Computed values

zinc-blende GeSi (space group F-43m), Fe on Ge's site, ordered model, neutral, 1e20 defects/cm³ by r2SCAN + T-matrix and Boltzmann transport (remark: this method missed its lab check; the real, disordered material conducts heat much less well) → lattice thermal conductivity at 200 K 119 W/(m K), lattice thermal conductivity at 400 K 67.0 W/(m K), lattice thermal conductivity at 600 K 47.2 W/(m K)
alpha-Al2O3 (space group R-3c), In on Al's site, charge -2, In relaxed off the site, no free-carrier scattering, 1e20 defects/cm³, averaged over directions by HSE06 (partly with r2SCAN force constants) + T-matrix and Boltzmann transport (remark: the same calculation in r2SCAN missed its lab check on dopants that give free carriers; the defect's scattering is probably a little low; may not be converged in the phonon mesh) → lattice thermal conductivity at 200 K 37.0 W/(m K), lattice thermal conductivity at 400 K 18.6 W/(m K), lattice thermal conductivity at 600 K 13.1 W/(m K)
c-boron nitride, Na substitutional on B (NaB), charge state +1, 3 unpaired electrons, free-carrier scattering neglected, defect concentration 1 × 10²⁰ cm⁻³ by PBEsol (partly with r2SCAN force constants) + T-matrix and Boltzmann transport (remark: the same calculation in r2SCAN missed its lab check on dopants that give free carriers; the defect's scattering is probably a little low; leaves out scattering by the defect's spin or reorientation; from a small supercell, whose images affect the defect strongly) → lattice thermal conductivity at 200 K 484 W/(m K), lattice thermal conductivity at 400 K 296 W/(m K), lattice thermal conductivity at 600 K 250 W/(m K)
bixbyite diindium trioxide (space group Ia-3), S substitutional on O (SO), neutral charge state, defect density 1×10²⁰ cm⁻³ by HSE06 (partly with r2SCAN force constants) + T-matrix and Boltzmann transport (remark: the same calculation in r2SCAN missed its lab check) → lattice thermal conductivity at 200 K 18.7 W/(m K), lattice thermal conductivity at 400 K 8.62 W/(m K), lattice thermal conductivity at 600 K 5.91 W/(m K)
diamond (carbon), interstitial Na atom (Na_i), +1 charge state, 1 × 10²⁰ defects per cm³, excluding phonon scattering by free carriers by HSE06 (partly with r2SCAN force constants) + T-matrix and Boltzmann transport (remark: the same calculation in r2SCAN missed its lab check on dopants that give free carriers; from a small supercell, whose images affect the defect strongly) → lattice thermal conductivity at 200 K 1450 W/(m K), lattice thermal conductivity at 400 K 499 W/(m K), lattice thermal conductivity at 600 K 390 W/(m K)
alpha-gallium sesquioxide, Mo substitutional on Ga (MoGa), direction-averaged, q = +3, n_def = 1e20 cm⁻³, carrier-phonon scattering not included by r2SCAN + T-matrix and Boltzmann transport (remark: this method missed its lab check on dopants that give free carriers; the defect's scattering is probably a little low; the change in the bonds probably reaches beyond the atoms calculated) → lattice thermal conductivity at 200 K 20.6 W/(m K), lattice thermal conductivity at 400 K 10.2 W/(m K), lattice thermal conductivity at 600 K 6.90 W/(m K)
wurtzite AlN (space group P63mc), Zn on Al's site, charge -1, no free-carrier scattering, 1e20 defects/cm³, averaged over directions by PBEsol (partly with r2SCAN force constants) + T-matrix and Boltzmann transport (remark: the same calculation in r2SCAN missed its lab check on dopants that give free carriers; the defect's scattering is probably a little low) → lattice thermal conductivity at 200 K 225 W/(m K), lattice thermal conductivity at 400 K 116 W/(m K), lattice thermal conductivity at 600 K 80.8 W/(m K)
ZnInGaO4 (space group R3m), interstitial Mg, ordered model, charge +2, no free-carrier scattering, 1e20 defects/cm³, averaged over directions by r2SCAN + T-matrix and Boltzmann transport (remark: this method missed its lab check on dopants that give free carriers; the defect's scattering is probably a little low; the real, disordered material conducts heat much less well) → lattice thermal conductivity at 200 K 31.3 W/(m K), lattice thermal conductivity at 400 K 14.3 W/(m K), lattice thermal conductivity at 600 K 9.48 W/(m K)
cubic BAs (space group F-43m), interstitial F, charge -1, no free-carrier scattering, 1e20 defects/cm³ by PBEsol (partly with r2SCAN force constants) + T-matrix and Boltzmann transport (remark: the same calculation in r2SCAN missed its lab check on dopants that give free carriers) → lattice thermal conductivity at 200 K 349 W/(m K), lattice thermal conductivity at 400 K 223 W/(m K), lattice thermal conductivity at 600 K 166 W/(m K)
diamond cubic elemental silicon (space group Fd-3m), interstitial N atom (N_i), +1 charge state, 1 × 10²⁰ defects per cm³, excluding phonon scattering by free carriers by r2SCAN + T-matrix and Boltzmann transport (remark: this method missed its lab check on dopants that give free carriers; rough, as an atom is too loosely held to be harmonic) → lattice thermal conductivity at 200 K 99.9 W/(m K), lattice thermal conductivity at 400 K 57.0 W/(m K), lattice thermal conductivity at 600 K 41.1 W/(m K)
4H-carborundum (space group P63mc), Al substitutional on Si (AlSi), 4H, hexagonal silicon site, -1 charge state, defect density 1e20 cm⁻³, electron-phonon scattering neglected, isotropic average by HSE06 (partly with r2SCAN force constants) + T-matrix and Boltzmann transport (remark: the same calculation in r2SCAN missed its lab check on dopants that give free carriers; the defect's scattering is probably a little low) → lattice thermal conductivity at 200 K 860 W/(m K), lattice thermal conductivity at 400 K 273 W/(m K), lattice thermal conductivity at 600 K 162 W/(m K)
diamond-cubic germanium, substitutional W (WGe), neutral charge state, spin moment 2 μ_B, defect density 1×10²⁰ cm⁻³ by HSE06 (partly with r2SCAN force constants) + T-matrix and Boltzmann transport (remark: the same calculation in r2SCAN missed its lab check; leaves out scattering by the defect's spin or reorientation; from a small supercell, whose images affect the defect strongly) → lattice thermal conductivity at 200 K 52.9 W/(m K), lattice thermal conductivity at 400 K 30.2 W/(m K), lattice thermal conductivity at 600 K 21.4 W/(m K)
zinc-blende gallium monoarsenide, Ru substitutional on Ga (RuGa), +1 charge state, 1 × 10²⁰ defects per cm³, excluding phonon scattering by free carriers by r2SCAN + T-matrix and Boltzmann transport (remark: this method missed its lab check on dopants that give free carriers; the defect's scattering is probably a little low) → lattice thermal conductivity at 200 K 54.3 W/(m K), lattice thermal conductivity at 400 K 26.7 W/(m K), lattice thermal conductivity at 600 K 17.3 W/(m K)
wurtzite BeO (space group P63mc), Ge on Be's site, charge +2, no free-carrier scattering, 1e20 defects/cm³, averaged over directions by r2SCAN + T-matrix and Boltzmann transport (remark: this method missed its lab check on dopants that give free carriers; the defect's scattering is probably a little low) → lattice thermal conductivity at 200 K 191 W/(m K), lattice thermal conductivity at 400 K 122 W/(m K), lattice thermal conductivity at 600 K 88.8 W/(m K)
cubic aluminium arsenide, vanadium substitutional on Al, neutral charge state, spin moment 2 μ_B, defect density 1×10²⁰ cm⁻³ by PBEsol (partly with r2SCAN force constants) + T-matrix and Boltzmann transport (remark: the same calculation in r2SCAN missed its lab check; leaves out scattering by the defect's spin or reorientation) → lattice thermal conductivity at 200 K 65.0 W/(m K), lattice thermal conductivity at 400 K 34.1 W/(m K), lattice thermal conductivity at 600 K 22.5 W/(m K)
B1 magnesium monoxide, Fe substitutional on Mg (FeMg), charge state +1, 5 unpaired electrons, free-carrier scattering neglected, defect concentration 1 × 10²⁰ cm⁻³ by PBEsol (partly with r2SCAN force constants) + T-matrix and Boltzmann transport (remark: the same calculation in r2SCAN missed its lab check on dopants that give free carriers; the defect's scattering is probably a little low; leaves out scattering by the defect's spin or reorientation) → lattice thermal conductivity at 200 K 67.5 W/(m K), lattice thermal conductivity at 400 K 33.9 W/(m K), lattice thermal conductivity at 600 K 21.9 W/(m K)